Computed values

GGA-PBEsol predicts that CoAg$_{2}$CuSn$_{4}$ (P2/m) has a density of states within about 0.4 eV of the Fermi level of 0.507 states/eV per atom.
rVV10 predicts that a Sn dopant on a Te site (SnTe) (next to 1 Ti and 2 Zr) in ZrTiTe$_{4}$ (P2/m) (1/16 substitution) has a substitution energy of 1.7 eV.
HSEsol gives the (001) facet of SrPtH$_{4}$ (Immm) (thickness t = 10.5 Å) a computed smallest direct gap of 2.785 eV.
GGA-PBEsol predicts that the (100) surface of SrSnS2 (Pmn21) (10.4 Å film) has an ionization energy of 3.8 eV.